## rhombohedral LaAlO3, hydrogen in an interstitial position paired with hydrogen in an interstitial position
r2SCAN results
transition level above valence band (+2/0): 2.51 eV

## Bi3ScO6 in R-3, interstitial O
r2SCAN with HSE06 band edges results
remark: further charges may be stable
transition level above valence band (0/-2): 1.08 eV
transition level below conduction band (0/-2): 2.38 eV